Computed values

Crystal & Space group & Case & Theory & Remark & Result \\
\hline
tetragonal BaScAu2 & No. 123 & - & DFT (PBEsol) & - & phonon-limited resistivity at 300 K 34.8 μΩ cm \\
K3RbPd2H4 & Amm2 & - & DFT (PBEsol) & - & hole mass (harmonic mean over directions) 1.243 m_e; shear modulus (Hill average) 9.81 GPa; Young's modulus (Hill average) 24.92 GPa; highest zone-centre vibration of the computed cell 1712 cm⁻¹; energy of mixing from Rb2PdH2 and K2PdH2 in the I4/mmm structure 3.588 meV/atom; Poisson's ratio (Hill average) 0.270 \\
tetragonal LaSc2Ga3 & No. 123 & - & r2SCAN+SOC & - & volume 21.1 Å³/atom \\
monoclinic KHS (potassium hydrogen sulfide) & No. 11 & - & hybrid DFT (HSE06) & - & calculated smallest direct gap 4.374 eV \\
trigonal In6P4AsSb & No. 156 & - & DFT (PBEsol) & - & energy of formation -0.15 eV/atom \\
Ca6ZrSe8 & Fm-3m & -1.5% biaxial strain in the (001) plane & TASK & - & calculated smallest direct gap 2.705 eV \\
AuPd2Zn & I4/mmm & - & DFT (PBEsol) & - & volume 14.9 Å³/atom \\
orthorhombic InGa5NPBi4 & No. 25 & on the lattice of InGa5NPSb4 & DFT (r2SCAN) & - & density of states within about 0.4 eV of the Fermi level 0.098 states/eV per atom \\
PdCuIn2 & P4/mmm & - & DFT (r2SCAN) & - & resistivity times mean free path, ρλ (in the basal plane) 11.58 10⁻¹⁶ Ω m²; resistivity times mean free path, ρλ (along c) 11.18 10⁻¹⁶ Ω m² \\
Cs4Cd2SeS3 & Cm & - & DFT (r2SCAN) & - & highest zone-centre vibration of the computed cell 267.9 cm⁻¹; energy of mixing from Cs2CdS2 and Cs2CdSe2 in the Ibam structure 1.656 meV/atom \\
CaRu2GeAs & I4mm & - & DFT (r2SCAN) & - & energy of formation -0.67 eV/atom \\
trigonal ZnNbF6 & No. 149 & - & DFT-LDA & without LO-TO splitting & top optical phonon 625 cm-1 \\
monoclinic GaBrI2 & No. 8 & - & BEEF-vdW & - & lowest optical phonon at the zone centre (negative if imaginary) 29.69 cm⁻¹ \\
tetragonal RhCuAl2 & No. 123 & - & DFT (PBEsol) & - & lowest optical phonon at the zone centre (negative if imaginary) 92.87 cm⁻¹; resistivity from phonons at 300 K (in the basal plane) 12.08 μΩ cm; resistivity from phonons at 300 K (along c) 17.44 μΩ cm; electron-phonon coupling constant λ 0.499; electrons' mean free path at 300 K 9.093 nm \\
rock-salt chromium monocarbide & - & -0.8% biaxial strain in the (110) plane & hybrid DFT (HSE06) & - & lowest optical phonon at the zone centre (negative if imaginary) 394.2 cm⁻¹ \\
Sn3SiGe & R3m & - & hybrid DFT (HSE06) & - & energy of formation 0.09 eV/atom \\
cubic NbRuMo2 & No. 216 & - & LDA (VWN) & - & density of states within about 0.2 eV of the Fermi level 1.002 states/eV per atom \\
rhombohedral Sb4S3SeTe2 & No. 160 & - & rev-vdW-DF2 & doubtful: it includes the strain energy of another functional's geometry & energy of formation -0.24 eV/atom \\
hexagonal Ti6InBi & No. 187 & - & DFT (PBEsol) & - & volume 17.8 Å³/atom \\
orthorhombic MgAl2Se4 & No. 66 & - & hybrid DFT (HSE06) & - & calculated band gap 2.21 eV \\
monoclinic Ge4S2SeTe & No. 8 & - & DFT-LDA & without LO-TO splitting & top optical phonon 243 cm-1 \\
orthorhombic YAgSSe & No. 35 & +2.25% uniaxial strain along [010], other dimensions held & vdW-DF-cx & - & energy relative to the unstrained cell 4.071 meV/atom; uniaxial stress, positive in tension 2.536 GPa \\
cubic MgZrPtAg & No. 216 & - & LDA (VWN) & - & density of states within about 0.2 eV of the Fermi level 0.701 states/eV per atom; mean Fermi velocity 4.235 10⁵ m/s \\
monoclinic CaMg3Se4 & No. 8 & - & DFT (PBEsol) & - & volume 28.0 Å³/atom \\